When SiH2I2(ads) → SiH2I(ads) + I(ads) on WSi2(112) (tetragonal, Si termination, Cl precoverage 8.0 nm⁻²) (1.24 nm² surface supercell) is calculated with harmonic transition-state theory on optB88-vdW//rev-vdW-DF2 (remark: the same calculation in rev-vdW-DF2 missed its lab check on clean surfaces' barriers; the layer has a lower arrangement that the search missed; the surface itself rearranges; counts from the reactant's rearranged layer; the top may be too high, as its layer is in a higher form than the reactant's; may include a further rebuilding of the surface; no saddle, and the path may rise further), the log10 of the reactive uptake coefficient at 300 °C, excluding site blocking by the layer is -23.0.
When Hf on Al's site next to Mg on Al's site in theta-Al2O3 (space group C2/m) (in its lowest form at each charge) is calculated with DD-r²SCAN (remark: the supercell may bias an open shell's anisotropy; not checked against measurements), the sensitivity of the defect formation energy to biaxial tensile strain in the (001) plane, charge state +1, electron chemical potential at the VBM is -353 meV/% and the strain sensitivity of the charged-state formation energy at the VBM, q = +1, uniaxial tensile stress along [100], signed per unit tensile strain is -89 meV/%.